Within DFT-r2SCAN, near-interfacial V_O defect with one F atom added, a-SiO2 on a-InGaZnO4, model #2 (2.3 angstroms inside the InGaZnO4 (amorphous) from interface 1) (remark: one site in one model; not checked against measurements) is found to have a binding energy of F relative to a free F atom (positive if bound), charge state +1 before and after binding of 6.07 eV.